First-principles data

1. Sc3IrO (Pm-3m, No. 221): DFT-r2SCAN calculated band gap 0.00 eV
2. Cs4PuCl6 (Cmce): r2SCAN+U calculated band gap 0.56 eV
3. NaSr4F10 (C2/m): DFT-HSE06 calculated band gap 3.44 eV
4. Pd3CuAl4 (R3): DFT-r2SCAN calculated band gap 0.00 eV